Within ωB97M-V/C-PCM//B3LYP-D4, the aqueous cleavage of the Si-O bond of Si(OH)3-OB(OH)3⁻ (a cluster model of borosilicate glass) by two HF (3 further explicit waters, etchant at 1 mol/L, its parts already together, associative path) (remark: this method missed its lab check; the change with temperature is unreliable) is found to have a decadic logarithm of the Eyring–Polanyi rate per bond in s⁻¹ at 80 °C with the pre-formed etchant complex at 1 mol dm⁻³ of 5.1. a polar Pca2_1 HfO$_2$(001) slab between the (111) faces of two platinum electrodes shorted together (single-domain slab with 8 cation planes, fcc platinum strained to fit it, atomically abrupt interfaces, polarization measured from the cubic fluorite structure) was studied in TASK on r²SCAN+rVV10 geometries (remark: the same calculation in HSE06 missed its lab check; the electrode is strained by up to 6.2%; an electrode reconstructed), where its depth of the valence-band maximum below the electrode Fermi level (P toward the interface) equals 1.70 eV.